{"formula": "ZnGe", "sg": "P-1, no. 2", "case": "in the unit cell of AlGe", "xc": "PBEsol", "average nearest-neighbor distance [Å]": 2.483, "⟨d⟩ from the Zn site to its 7 NNs [Å]": 2.781}
{"formula": "IrNi5", "sg": "Cmmm, no. 65", "case": "(010) biaxial strain, ε∥ = -2.25%, ε⊥ = 0", "xc": "r2SCAN", "average nearest-neighbor distance [Å]": 2.443, "minimum first-shell distance around Ni [Å]": 2.427, "longest Ni bond length in the first coordination shell [Å]": 2.524}
{"formula": "FeGa2Te4", "sg": "P-42m, no. 111", "case": "-3.6% [001] uniaxial strain, lateral dimensions fixed", "xc": "r2SCAN", "remark": "not the ground state", "average nearest-neighbor distance [Å]": 2.611, "minimum first-shell distance around Ga [Å]": 2.633, "longest Ga bond length in the first coordination shell [Å]": 2.633}
{"formula": "TiZr5C3", "sg": "R3, no. 146", "case": "in the unit cell of TiTa5C3", "xc": "r2SCAN", "average nearest-neighbor distance [Å]": 2.140, "⟨d⟩ from the Zr site to its 3 NNs [Å]": 2.209}
{"formula": "CaLaZr2O6", "sg": "R32, no. 155", "case": "in the unit cell of CaLaTi2O6", "xc": "r2SCAN", "average nearest-neighbor distance [Å]": 2.058, "⟨d⟩ from the Zr site to its 6 NNs [Å]": 2.015}
{"formula": "AlB2-type scandium diboride", "sg": "P6/mmm, no. 191", "case": "+3% [0001] uniaxial strain, lateral dimensions fixed", "xc": "PBEsol", "average nearest-neighbor distance [Å]": 2.053, "minimum first-shell distance around Sc [Å]": 2.548, "longest Sc bond length in the first coordination shell [Å]": 2.548}
{"formula": "Zn6Te5S", "sg": "Cm, no. 8", "case": "(001) biaxial strain, ε∥ = +2%, ε⊥ = 0", "xc": "r²SCAN+D3(BJ)", "average nearest-neighbor distance [Å]": 2.545, "minimum first-shell distance around Te [Å]": 2.629, "longest Te bond length in the first coordination shell [Å]": 2.827}
{"formula": "Ir2Ni", "sg": "P-3m1, no. 164", "case": "+2% [11-20] uniaxial strain, lateral dimensions fixed", "xc": "r2SCAN", "average nearest-neighbor distance [Å]": 2.578, "minimum first-shell distance around Ni [Å]": 2.578, "longest Ni bond length in the first coordination shell [Å]": 2.733}
{"formula": "KBrCl2", "sg": "R-3m, no. 166", "case": "[1-100], [0001] shear strain component = +4.5%", "xc": "r2SCAN", "average nearest-neighbor distance [Å]": 2.599, "minimum first-shell distance around Cl [Å]": 2.411, "longest Cl bond length in the first coordination shell [Å]": 2.411}
{"formula": "PbCd2ZnSe4", "sg": "Pm", "case": "+2.4% biaxial strain in the (001) plane, other dimensions held", "xc": "HSE06", "average nearest-neighbor distance [Å]": 2.627, "minimum first-shell distance around Zn [Å]": 2.469, "longest Zn bond length in the first coordination shell [Å]": 2.631}
{"formula": "AuCuS", "sg": "Cmcm, no. 63", "case": "in the unit cell of AgCuS", "xc": "r2SCAN", "average nearest-neighbor distance [Å]": 2.292, "⟨d⟩ from the Au site to its 2 NNs [Å]": 2.357}
{"formula": "Ti2CoPb", "sg": "F-43m", "case": "on the lattice of Ti2CoAl", "xc": "PBEsol", "average nearest-neighbor distance [Å]": 2.625, "⟨d⟩ from the Pb site to its 8 NNs [Å]": 2.625}
{"formula": "CaHe2TiF6", "sg": "Fm-3m", "case": "on the lattice of CaHe2ZrF6", "xc": "r2SCAN", "average nearest-neighbor distance [Å]": 2.169, "⟨d⟩ from the Ti site to its 6 NNs [Å]": 1.895}
{"formula": "cubic boron monoarsenide", "sg": "F-43m, no. 216", "case": "[110], [001] shear strain component = +1.12%", "xc": "r2SCAN", "average nearest-neighbor distance [Å]": 2.065, "minimum first-shell distance around As [Å]": 2.065, "longest As bond length in the first coordination shell [Å]": 2.080}
{"formula": "RbGaH4", "sg": "F-43m, no. 216", "case": "(111) biaxial strain, ε∥ = +1%, ε⊥ = 0", "xc": "r2SCAN", "average nearest-neighbor distance [Å]": 1.844, "minimum first-shell distance around Rb [Å]": 3.152, "longest Rb bond length in the first coordination shell [Å]": 3.169}
{"formula": "cadmium titanium oxide (CdTiO3)", "sg": "Cmc21, no. 36", "case": "in the unit cell of ZnTiO3", "xc": "r2SCAN", "average nearest-neighbor distance [Å]": 1.963, "⟨d⟩ from the Cd site to its 4 NNs [Å]": 2.203}
{"formula": "stibnite-type bismuth trisulfide", "case": "[010], [100] shear strain component = +3.6%", "xc": "HSE06+D3", "average nearest-neighbor distance [Å]": 2.625, "minimum first-shell distance around S [Å]": 2.588, "longest S bond length in the first coordination shell [Å]": 3.034}
{"formula": "RbAgTe", "sg": "P-6m2, no. 187", "case": "in the unit cell of CsAgTe", "xc": "r2SCAN", "average nearest-neighbor distance [Å]": 3.179, "⟨d⟩ from the Rb site to its 12 NNs [Å]": 3.959}
{"formula": "CuNb2S5O", "sg": "P1, no. 1", "case": "+4.5% [010] uniaxial strain, lateral dimensions fixed", "xc": "r2SCAN", "average nearest-neighbor distance [Å]": 2.179, "longest O bond length in the first coordination shell [Å]": 2.031}
{"formula": "BaLa2Ga3", "sg": "P4/mmm, no. 123", "case": "in the unit cell of CaLa2Ga3", "xc": "r2SCAN", "average nearest-neighbor distance [Å]": 3.175, "⟨d⟩ from the Ba site to its 8 NNs [Å]": 3.402}
{"formula": "Zn5STe4", "sg": "R3m", "case": "+3.38% shear strain between [11-20] and [0001]", "xc": "HSE06", "average nearest-neighbor distance [Å]": 2.557, "minimum first-shell distance around Zn [Å]": 2.349, "longest Zn bond length in the first coordination shell [Å]": 2.657}
{"formula": "RhAu", "sg": "I41/amd", "case": "on the lattice of RhPt", "xc": "r2SCAN", "average nearest-neighbor distance [Å]": 2.734, "⟨d⟩ from the Au site to its 12 NNs [Å]": 2.737}
{"formula": "SrBeSbH", "sg": "P3m1, no. 156", "case": "+3% [0001] uniaxial strain, lateral dimensions fixed", "xc": "HSE06", "average nearest-neighbor distance [Å]": 1.988, "minimum first-shell distance around Sr [Å]": 2.495, "longest Sr bond length in the first coordination shell [Å]": 2.495}
{"formula": "IrPt", "sg": "Pmma, no. 51", "case": "in the unit cell of CoPt", "xc": "PBEsol", "average nearest-neighbor distance [Å]": 2.615, "⟨d⟩ from the Ir site to its 12 NNs [Å]": 2.634}